Calculated properties

According to r²SCAN, an O atom (bonded to 2 In and 1 Ga; 2.61 Å from the defect) at interstitial H (charge -1; as H on metal; nearest metals Zn at 1.8 Å, In at 1.9 Å, Zn at 2.5 Å, Ga at 2.8 Å and In at 3.1 Å) in amorphous InGaZnO4 of low density (5.53 g/cm³) (remark: such values missed their lab check; a learned potential made the glass; usually not the lowest form at this charge) has a ¹⁷O quadrupolar coupling constant C_Q of 3.49 MHz and a η (EFG) of 0.84.